Computed values

compound, space group, theory, result
Ca2CdP2, Cmc21, "a calculation of effective masses (r2SCAN on HSE06's structure, without spin-orbit coupling)", minimum eigenvalue of the hole effective-mass tensor 0.24 m₀; hole effective mass in the heaviest direction 1.59 m₀; DOS effective mass m_d* for holes 0.64 m₀; splitting between the top two valence bands at the VBM 0.16 eV; smallest energy separation to the next band among states near the valence band maximum 0.10 eV
rhombohedral TlHgSi₅As₃, No. 160, r2SCAN+rVV10, minimum eigenvalue of the hole effective-mass tensor 0.73 m₀; hole effective mass in the heaviest direction 2.24 m₀; DOS effective mass m_d* for holes 2.93 m₀; splitting between the top two valence bands at the VBM 0.44 eV; smallest energy separation to the next band among states near the valence band maximum 0.16 eV; splitting between the spin-up and spin-down valence band maxima 0.00 eV